[DFT-HSE06] KScSe4 (P4/nbm, #125): calculated E_gap = 0.91 eV
[DFT-r2SCAN] La6GaGe2 (Immm, #71): Ge–Ge nearest-neighbor distance = 2.49 Å, nearest-neighbour La–Ge distance = 3.07 Å, nearest-neighbour La–Ga distance = 3.22 Å